When a Si atom (in C4H12NSi; bonded to 2 H and N, and to Ge of the surface) of the adsorbed product of the step Ge-H* + SiH2(NEt2)2 → Ge-SiH2(NEt2)* + HNEt2 on H-terminated Ge(100)-(2×1) (one H per dimer atom) (coverage 0.78 per nm²) is calculated with HSE06 ΔSCF on r2SCAN+rVV10 geometries (remark: its lab check passed, but had no case like this; the product may have lower forms), the BE(Si 2p3/2) relative to E_vac of the surface prior to adsorption (single-line experimental calibration) is 104.95 eV.
When a Si atom (bonded to 2 N and 2 C) of intact adsorbed SiMe2(NMe2)2 on bare, unpassivated (100) MgO (coverage 0.71 per nm²) is calculated with PBEsol ΔSCF on r2SCAN+rVV10 geometries (remark: its lab check passed, but had no case like this), the BE(Si 2p3/2) relative to E_vac of the surface prior to adsorption (single-line experimental calibration) is 106.18 eV.
We ran HSE06 ΔSCF on r2SCAN+rVV10 geometries on a surface Si atom (bonded to Si and Ge, and to 2 O of the adsorbate; 0.4 Å below the adsorbate-free surface's top heavy atom) beside reacted H2O2 (split into OH (on Ge and Si) and OH (on Si)) on bare Si0.5Ge0.5(100), with buckled dimers (p(2×2)) (coverage 0.82 per nm²) (remark: one random arrangement of the alloy; other products may be lower) and found that its BE(Si 2p3/2) relative to E_vac of the surface prior to adsorption (single-line experimental calibration) is 106.02 eV and its silicon 2p3/2 core-electron binding energy shift (ΔCEBE) from the same level in the substrate is 1.80 eV.
When a Si atom (bonded to 3 C and Cl) of intact adsorbed SiMe3Cl on hydroxyl-covered m-HfO2(-111) with terminal OH at 2.3/nm², bridging OH at 2.3/nm² and H2O at 2.3/nm² (coverage 0.76 per nm²) is calculated with PBEsol ΔSCF on r2SCAN+rVV10 geometries (remark: its lab check passed, but had no case like this), the BE(Si 2p3/2) relative to E_vac of the surface prior to adsorption (single-line experimental calibration) is 106.46 eV.
When a Si atom (in C3H9Si; bonded to 3 C, and to O of the surface) of reacted SiMe3Cl (split into C3H9Si (on O) and Cl (on Ga)) on pristine (010) facet of β-phase Ga2O3 (coverage 0.73 per nm²) is calculated with r2SCAN ΔSCF on r2SCAN+rVV10 geometries (remark: its lab check passed, but had no case like this; the surface is metastable, as it has a lower form; other products may be lower), the BE(Si 2p3/2) relative to E_vac of the surface prior to adsorption (single-line experimental calibration) is 106.85 eV.
When a surface Si atom (bonded to 3 N, and to N of the adsorbate; 1.2 Å below the adsorbate-free surface's top heavy atom) beside reacted Zr(NMe2)4 (split into C6H18FN3Zr (with F from the slab, with no bond to the surface) and C2H6N (on Si)) on β-Si3N4(0001) carrying 6.0 F nm⁻² and 6.0 NH nm⁻² (coverage 0.67 per nm²) is calculated with PBEsol ΔSCF on r2SCAN+rVV10 geometries (remark: its lab check passed, but had no case like this; other products may be lower), the BE(Si 2p3/2) relative to E_vac of the surface prior to adsorption (single-line experimental calibration) is 106.54 eV and the silicon 2p3/2 core-electron binding energy shift (ΔCEBE) from the same level in the substrate is -0.09 eV.
We ran r2SCAN ΔSCF on r2SCAN+rVV10 geometries on a Si atom (bonded to 2 H, and to 4 Mo of the surface) of intact adsorbed SiH2 on bare Mo(110) (coverage 0.89 per nm²) (remark: its lab check passed, but had no case like this; at best metastable, as a reacted form is lower) and found that its Si 2p3/2 binding energy (referenced to the Fermi level, calibrated to one measured line) is 99.10 eV.
When a Si atom (in Cl3Si; bonded to 3 Cl, and to O of the surface) of reacted SiCl4 (split into Cl3Si (on O) and CH3Cl (with CH3 from the slab, with no bond to the surface)) on α-cristobalite SiO2(101) slab carrying 4.9 OCH3 per nm² of surface (coverage 0.61 per nm²) is calculated with r2SCAN ΔSCF on r2SCAN+rVV10 geometries (remark: its lab check passed, but had no case like this; other products may be lower), the BE(Si 2p3/2) relative to E_vac of the surface prior to adsorption (single-line experimental calibration) is 108.60 eV, the silicon 2p3/2 core-electron binding energy shift (ΔCEBE) from the same level in the substrate is 1.00 eV, the Si 2p3/2 initial-state shift vs. the substrate line is 1.42 eV and the final-state (screening) contribution to the Si 2p3/2 binding energy shift from the substrate line is -0.42 eV.
We ran r2SCAN ΔSCF on r2SCAN+rVV10 geometries on a Si atom (in H2Si2; bonded to H and Si, and to 4 Ta of the surface; one of 2 alike) of reacted Si2H6 (split into H2Si2 (on Ta) and 4 × H (on Ta)) on bare Ta(110) (coverage 0.81 per nm²) (remark: its lab check passed, but had no case like this; other products may be lower) and found that its Si 2p3/2 binding energy (referenced to the Fermi level, calibrated to one measured line) is 98.69 eV.
When a Si atom (bonded to 2 C and 2 Cl, and to N of the surface) of intact adsorbed SiMe2Cl2 on bare, unpassivated (100) TiN (coverage 0.86 per nm²) is calculated with r2SCAN ΔSCF on r2SCAN+rVV10 geometries (remark: its lab check passed, but had no case like this; partly dissociated, with a bond stretched by over 18%; at best metastable, as a reacted form is lower), the Si 2p3/2 binding energy (referenced to the Fermi level, calibrated to one measured line) is 102.21 eV.
When a Si atom (in SiH3; bonded to 3 H, and to O of the surface) of the adsorbed product of the step O-H* + SiH3(NiPr2) → O-SiH3* + HNiPr2 on 4H-SiC(0001), with one OH on each top Si atom (coverage 1.02 per nm²) is calculated with HSE06 ΔSCF on r2SCAN+rVV10 geometries (remark: its lab check passed, but had no case like this; an idealized termination; the product may have lower forms), the BE(Si 2p3/2) relative to E_vac of the surface prior to adsorption (single-line experimental calibration) is 106.33 eV and the silicon 2p3/2 core-electron binding energy shift (ΔCEBE) from the same level in the substrate is 0.87 eV.
When a Si atom (in Cl3Si; bonded to 3 Cl, and to Zn of the surface) of the adsorbed product of the step SiCl3* → SiCl2* + Cl* (earlier: Si2Cl6 dissociates at its bond to SiCl3; SiCl3 = trichlorosilyl) on clean wurtzite ZnO(10-10) (coverage 0.75 per nm²) is calculated with HSE06 ΔSCF on r2SCAN+rVV10 geometries (remark: its lab check passed, but had no case like this; the product may have lower forms), the BE(Si 2p3/2) relative to E_vac of the surface prior to adsorption (single-line experimental calibration) is 107.12 eV.